Calculated properties

- InAl₂ (P3̄m1, #164), -2% equibiaxial strain in (0001): DFT (PBEsol) (remark: doubtful) energy difference ΔE with respect to the unstrained lattice 7.699 meV per atom
- Zr₂WTiTe₈ (C2/m, #12), -4.5% equibiaxial strain in (100): r2SCAN+rVV10 (remark: doubtful: two programs disagree under rev-vdW-DF2) energy difference ΔE with respect to the unstrained lattice 38.13 meV per atom
- wolframite InTaO4 (P2/c), -3% uniaxial strain along [100], other dimensions held: PET-OMat-S (machine-learned potential) energy difference ΔE with respect to the unstrained lattice 8.427 meV per atom, stress along the uniaxial loading direction (positive for tension) -7.313 GPa
- Sb₂Se₂Te (R3̄m, #166), +1% axial strain in the [112̄0] direction: r2SCAN+D3(BJ) energy difference ΔE with respect to the unstrained lattice 0.550 meV per atom, stress along the uniaxial loading direction (positive for tension) 0.609 GPa
- Li6PO5Br (F-43m), +1.5% biaxial strain in the (001) plane, other dimensions held: DFT (PBEsol) energy difference ΔE with respect to the unstrained lattice 1.614 meV per atom, mean in-plane normal stress in the tension-positive convention 2.062 GPa
- ZrO₂ (P4₂/nmc, #137), +2.25% shear, axes [100] and [001]: MACE-MPA-0 (machine-learned potential) energy difference ΔE with respect to the unstrained lattice -0.069 meV per atom, shearing stress (τ) -0.072 GPa
- Hg₃WN₄ (I4̄2m, #121), +2% axial strain in the [001] direction: DFT (r2SCAN) energy difference ΔE with respect to the unstrained lattice 1.181 meV per atom, stress along the uniaxial loading direction (positive for tension) 1.235 GPa
- HfZrTi₂Nb₄Ge₄ (Amm2, #38), +2% strain along [100], no Poisson relaxation: MACE-MPA-0 (machine-learned potential) energy difference ΔE with respect to the unstrained lattice 6.204 meV per atom, stress along the uniaxial loading direction (positive for tension) 5.371 GPa
- SnPbGe4Si10 (Amm2), +0.75% biaxial strain in the (010) plane: GFN1-xTB (tight binding) energy difference ΔE with respect to the unstrained lattice 1.073 meV per atom, mean in-plane normal stress in the tension-positive convention 0.968 GPa
- KTlCl4 (I41/a), +4.5% biaxial strain in the (100) plane: PET-MAD-S 1.6 (machine-learned potential) energy difference ΔE with respect to the unstrained lattice 5.687 meV per atom, mean in-plane normal stress in the tension-positive convention 0.630 GPa
- InGa₃BP₅ (R3m, #160), -1.5% equibiaxial strain in (112̄0): DFT (PBEsol) energy difference ΔE with respect to the unstrained lattice 5.201 meV per atom, mean in-plane normal stress in the tension-positive convention -2.858 GPa
- Ag₃HfF₇ (Cm, #8), +2.4% axial strain in the [100] direction: SevenNet-0 (machine-learned potential) energy difference ΔE with respect to the unstrained lattice 0.516 meV per atom, stress along the uniaxial loading direction (positive for tension) 0.278 GPa